DFT results

We ran v2-sregTM on CuPt-ordered In2AsSb (remark: doubtful) and found that its density of states within about 0.2 eV of the Fermi level is 0.030 states/eV per atom.
We ran DFT-LDA on the U-Rh-Sn compound URhSn5 (P4/mmm, No. 123) and found that its density of states within about 0.2 eV of the Fermi level is 1.467 states/eV per atom, its spin polarisation near the Fermi level is 55.71 % and its largest spin moment on one atom is 1.984 μB.
We ran DFT-LDA on the iron cobalt silicide Fe3Co4Si2 (P-3m1, No. 164) and found that its density of states within about 0.2 eV of the Fermi level is 0.897 states/eV per atom, its spin polarisation near the Fermi level is -48.03 % and its largest spin moment on one atom is 2.563 μB.
We ran r2SCAN meta-GGA on Hf3TiCu2 (Amm2) and found that its density of states within about 0.2 eV of the Fermi level is 0.494 states/eV per atom.